compound & space group & case & theory & remark & result \\
\hline
BaSrPtCl & No. 11 & - & OFR2 & - & density of states within about 0.2 eV of the Fermi energy 0.404 states/eV per atom \\
In4N2PAs & No. 160 & - & DFT-HSE06 & - & density of states within about 0.2 eV of the Fermi energy 0.083 states/eV per atom \\
KNa3S4O10 & No. 6 & - & DFT-PBEsol & - & formation enthalpy -1.6 eV per atom \\
LaCoAl6 & No. 123 & - & DFT (LDA) & - & cell volume per atom 18 Å3/atom \\
In5GaAs6 & No. 21 & - & DFT-r2SCAN & without LO-TO splitting & ω_max(Γ) 238 cm^-1 \\
CuO & No. 156 & - & r2SCAN+D3(BJ) & doubtful: a missing or small moment may come from starting with too little spin, or none & density of states within about 0.4 eV of the Fermi energy 1.076 states/eV per atom \\
C2BiSbO6 & No. 160 & - & rVV10 & doubtful & reciprocal of the direction-averaged inverse hole effective mass 0.562 m_0 \\
FeRuSi2 & No. 123 & - & SOGGA11 & - & calculated VBM–CBM gap 0.0 eV \\
GaAlN2 & No. 115 & +0.8% (001) biaxial strain & GW (G0W0 from r2SCAN) & doubtful: the differences between the cells may be largely numerical noise or rounding & calculated direct band gap 4.305 eV \\
WTiS3Te & No. 156 & - & rVV10 & - & net magnetic moment μ 0.0 Bohr magnetons per atom \\
CaRhSn3 & No. 107 & - & DFT-r2SCAN & - & cell volume per atom 25 Å3/atom \\
Hf2TaAl & No. 123 & - & rev-vdW-DF2 & - & cell volume per atom 19 Å3/atom \\
VPtAl & F-43m & - & HSE12 & - & calculated direct band gap 1.296 eV \\
TiRhCu4 & No. 216 & - & DFT-r2SCAN & - & formation enthalpy -0.2 eV per atom \\
Hf2ZrGeO8 & No. 21 & - & DFT-r2SCAN & - & static εr 13 \\
Zn3V2O8 & No. 2 & at 15 gigapascals & DFT-r2SCAN & without LO-TO splitting & ω_max(Γ) 910 cm^-1 \\